With r2SCAN+rVV10//rev-vdW-DF2, we obtain for the SiBr3Cl adsorbate on the Si termination of TiSi(210) (axis convention b < c < a) (remark: the same calculation in rev-vdW-DF2 missed its lab check) an adsorption energy (negative if bound) of -0.74 eV and a formation energy (against HCl(g), SiH4(g), HBr(g) and H2(g)) of -3.92 eV.
With transition-state theory on rev-vdW-DF2//r2SCAN+rVV10, we obtain for the reaction [O]* + MoO2Cl2 → Cl* + [O]MoO2Cl* at a full inhibitor layer of CF3COOH (bound by CF3COOH → C2OF3* + O* + ½ H2; 3.9 per nm²) on bare (110) face of molybdenum (1.54 nm² supercell, gas pressure 10 Pa) (remark: not checked against measurements; the product can fall back, so it assumes a further step that takes 1 s; with estimated vibrations) a log10 of the net rate per site in s⁻¹, ignoring competing reactions (250 °C) of -11.8, a log10 of the net rate per site in s⁻¹, ignoring competing reactions (400 °C) of -12.4 and a log10 of the net rate per site in s⁻¹, ignoring competing reactions (550 °C) of -12.7.
Calculations on one impact of a neutral 25 eV Cl atom on bare W(110) (incident along the normal, aimed at a point 0.1 Å from the highest W atom, on a line that passes 0.10 Å from W at the top and 1.48 Å from W 2.1 Å below the top, slab at 0 K) with r2SCAN molecular dynamics (remark: not checked against measurements; one trajectory, not a mean) yield a number of the slab's bonds left broken of 0.00.
With HSE06 on r2SCAN geometries, we obtain for an H atom (neighbours Zn at 1.80 Å (which has 4 O), Zn at 1.88 Å (3 O), In at 2.06 Å (4 O); nearest O at 2.61 and 2.76 Å) at an O vacancy holding one H (charge +1; as H on metal; the missing O was bonded to 1 In and 3 Zn; nearest metals Zn at 1.9 Å, Zn at 2.0 Å, In at 2.0 Å, Zn at 2.8 Å and Zn at 3.3 Å) in glassy InGaZnO4 (remark: such values missed their lab check, which had only other elements; a learned potential made the glass; includes a lasting rearrangement of the glass) a quadrupole coupling C_Q of ²H of -0.036 MHz and a field-gradient asymmetry η of 0.32.
With PBEsol on r2SCAN geometries, we obtain for Mg dissolved interstitially in a-SiCN:H with 39% H (defect charge 0, energetically preferred site of each cell, arithmetic mean over cells) (remark: not checked against measurements; the glass is a bond-switching model) a solution energy (against bulk Mg) of 0.08 eV and a solution energy (against a free Mg atom) of -1.63 eV.
Calculations on NaLuPd6O8 (space group No. 200) (crystal structure from r2SCAN) with r2SCAN + spin-orbit coupling + Boltzmann transport with a constant relaxation time (remark: the same calculation in r2SCAN missed its lab check on Hall coefficients for a constant mean free path; it has a gap, or nearly one, in some functional, so may be no metal) yield an ordinary weak-field Hall coefficient at 295 K (negative if electron-like) of 6.73 ×10⁻¹⁰ m³/C.
Calculations on a Mo atom (in F5Mo; bonded to 5 F, and to Rh of the surface) of the adsorbed product of the step MoF6 → MoF5* + F* on bare Rh(111) (coverage 1.01 per nm²) with PBEsol ΔSCF on r2SCAN+rVV10 geometries (remark: not checked against measurements; the product may have lower forms; less sure for a transition metal in a compound) yield a core-level Mo 3d5/2 binding-energy shift (relative to Mo bonded to 6 F in gaseous MoF6, after adding the adsorbate-free surface's work function) of -7.37 eV.
Calculations on hexagonal wurtzite Al0.67Sc0.33N with a cation-site Ca fraction of 4.17% and an anion-site O fraction of 4.17% (fully relaxed Al30Sc16Ca2N46O2 supercell, one special quasi-random structure) with r2SCAN meta-GGA (remark: the same calculation in r2SCAN+rVV10 missed its lab check) yield an optical permittivity perpendicular to c of 4.95 and an optical permittivity along c of 5.17.